Simulation summary

surface reaction CH₃CO(ads) + O(ads) → CH₂CO(ads) + OH(ads) on Co(0001) by optB88-vdW//rev-vdW-DF2 (remark: the same calculation in rev-vdW-DF2 missed its lab check) -> barrier height from the separately adsorbed reactants 1.22 eV
gas-phase reaction ZrF(NMe2)3 → ZrF(NMe2)2 + NMe2 by a collision-limit estimate on r²SCAN-D4//PBE0-D3(BJ) (remark: not checked against measurements) -> upper bound on log10(k∞/s⁻¹) at 200 °C -18.0, upper bound on log10(k∞/s⁻¹) at 300 °C -11.4, upper bound on log10(k∞/s⁻¹) at 400 °C -6.8
α-cristobalite SiO₂(101) surface with 4.9 single silanol groups per nm², Ge atom (in C6H20GeHfN3O3; bonded to 3 O, and to O of the surface) of the adsorbed product of the step Ge-O-H* + Hf(NMe2)4 → Ge-O-Hf(NMe2)3* + HNMe2 (earlier: GeCl4 binds at O-H and loses Cl as HCl, then H2O replaces the grafted group's Cl with OH, releasing HCl (three times)), adsorbed at a surface density of 0.61 × 10¹⁴ per cm² by PBEsol ΔSCF on r²SCAN+rVV10 geometries (remark: its lab check passed, but had no case like this; a 3p hole stands in for the 3d one; the product may have lower forms) -> Ge 3d5/2 BE (vs. E_vac of the adsorbate-free surface, one-point calibration to experiment) 37.15 eV
gaseous WCl2Br, name: bromodichlorotungsten by binary-encounter-Bethe (BEB) theory on Hartree-Fock orbitals with an ωB97M-V threshold (remark: not checked against measurements; Hartree-Fock's electronic state may differ from DFT's) -> electron-impact total ionization cross section (TICS) at 10 eV 0.143 Å², electron-impact total ionization cross section (TICS) at 12 eV 0.429 Å², electron-impact total ionization cross section (TICS) at 15 eV 2.01 Å², electron-impact total ionization cross section (TICS) at 20 eV 5.74 Å², electron-impact total ionization cross section (TICS) at 30 eV 10.3 Å², electron-impact total ionization cross section (TICS) at 50 eV 13.7 Å²
wurtzite AlN, potassium interstitial defect, ground-state configuration along the migration path by hybrid DFT (HSE06) (remark: depends on the cell's size; a rival form or path lies close; not checked against measurements) -> lowest principal elastic dipole moment at charge +1 and EF = Ev (positive sign: defect expands the lattice) 13.6 eV, second-largest principal value of the elastic dipole tensor Pij at q = +1 with the Fermi level at the valence band edge (positive sign for expansion) 13.6 eV, largest principal value of the elastic dipole tensor in charge state +1 with the Fermi level at the VBM (positive for lattice expansion) 44.7 eV
Cl adatom on β-Si₃N₄(0001) bearing 6.0 NH₂ and 6.0 NH groups per nm², adsorbate surface density 0.67 × 10¹⁸ m⁻² by r²SCAN+rVV10 (remark: a self-trapped state could be lower; the gap nearly closes, so it's sensitive to the cell and method) -> nonlocal dispersion contribution to the adsorption energy -0.13 eV, adsorption-induced change in zero-point energy 0.02 eV, highest-frequency harmonic mode of the adsorbate 141 cm-1
strontium-doped Hf₀.₅Zr₀.₅O₂ in the polar Pca2_1 phase, Sr on 3.12% of cation sites with compensating V_O on 1.56% of O sites, ε_biax = -1%, (001) film, one Zr₁₆Hf₁₅SrO₆₃ SQS, monodomain, axes: 1 long, 3 along P (P = 0 in fluorite) by r²SCAN+rVV10 (remark: not checked against measurements) -> piezoelectric constant e33 -1.23 C/m², piezoelectric constant e31 -1.04 C/m², piezoelectric constant e32 -1.73 C/m², piezoelectric constant e15 -0.13 C/m², piezoelectric constant e24 0.67 C/m²
amorphous oxide with a metal composition of In:Ga:Zn = 2:1:3, In atom (neighbours O at 2.07, 2.12, 2.24, 2.25, 2.28 and 2.34 Å; nearest metal Zn at 3.00 Å; 3.44 Å from the defect) at interstitial H (charge 0; as H on metal; nearest metals Zn at 1.7 Å, Zn at 1.7 Å, Zn at 2.6 Å, Zn at 2.8 Å and Zn at 3.1 Å) by HSE06 on r²SCAN geometries (remark: a learned potential made the glass; this form is never the stable one in HSE06) -> s-orbital spin population in the atom's PAW sphere -0.001 electrons, α minus β p-electron population in the atom's PAW sphere -0.001 electrons, atomic d spin population ρd within the PAW radius 0.000 electrons
tetragonal HfO₂:Si (P42/nmc, Si at 6.25% of cations), Hf₃₀Si₂O₆₄ SQS supercell, one configuration, matched to the polar phase's (001) plane at -3% biaxial strain, own lowest-energy orientation by r²SCAN+rVV10 (remark: the tetragonal cell is distorted, and is tetragonal only on average) -> effective coordination number of silicon 4.0, average length of bonds to Si 1.657 Å, effective coordination number of hafnium 6.4, average length of bonds to Hf 2.106 Å, effective coordination number of oxygen 3.0, average length of bonds to O 2.051 Å
amorphous indium zinc oxide (In:Zn = 1:1 in atomic ratio) with interstitial hydrogen, sample #5, 162 atoms by hybrid DFT (HSE06) (remark: a learned potential made the glass; not checked against measurements; the RPA puts such levels lower in energy) -> (+1/-1) transition level below the conduction band minimum (most stable site for each charge state, hydride only for charge -1) -1.11 eV, energy of the conduction band minimum relative to the (+1/-1) transition level, between each charge state's most favourable site -0.91 eV
Mg and Ta co-doped wurtzite AlN (16.7% and 8.33% of cation sites, respectively), (0001) film, +1% biaxial strain, one Al₃₆Mg₈Ta₄N₄₈ SQS, single-domain by r²SCAN+rVV10 (remark: not checked against measurements) -> piezoelectric constant e33 2.08 C/m², piezoelectric constant e31 -0.52 C/m², piezoelectric constant e15 -0.21 C/m², e31,f piezoelectric coefficient of a substrate-clamped film -1.43 C/m²
Ru (space group Fm3̄m), interstitial B atom at an intrinsic stacking fault (ISF) on (111), relative to the most stable bulk site by r²SCAN (VASP) (remark: not checked against measurements) -> site energy at 0.0 Å from the fault center with 6 Ru neighbors 1.870 eV, site energy at 2.3 Å from the fault center with 6 Ru neighbors 0.931 eV, site energy at 4.3 Å from the fault center with 6 Ru neighbors 0.082 eV